Simulation summary

* Mg3Ho5P5S2 (space group No. 156): GGA-PBEsol (remark: 4f moments left out) magnetic moment 0.00 Bohr magnetons per atom